r²SCAN run on monoclinic Nb₂Co₇ [No. 12], (001) facet, 17.5 Å film (remark: doubtful) finished: E_vac − E_F = 4.7 eV